Computed values

Compound; Space group; System; Theory; Remark; Result
NaBaCeAsO6; F-43m; neutral Na-on-Ce antisite, 40-atom cell, from the pure elements; GGA-PBE; doubtful: it includes the strain energy of another functional's geometry; defect formation energy 9.1 eV
orthorhombic ordered Ta0.5Nb0.5C; Pmm2, #25; Nb_Ta^0, 32-atom cell, from the pure elements; GGA-PBEsol; -; defect formation energy 0.1 eV
tetragonal Tl2PdCl4; P4/mmm, #123; Pb_Tl, 1 in 8; GGA-PBE; -; substitution energy 0.3 eV
tetragonal La2Co2O3Se2(100) surface; I4/mmm, #139; 4.0 Å film; r²SCAN; not the ground state; work function 4.6 eV